PbRe₂O₈ in P31m, #157 was studied in r2SCAN, where its highest LO frequency of the IR-active modes equals 1015 cm^-1.